First-principles data

Li4HCl3 (space group No. 221) by GGA-PBEsol (remark: doubtful: the cell and its end members may not have kept one structure) => ΔE_mix vs. Fm-3m LiCl and Fm-3m LiH 73.78 meV/atom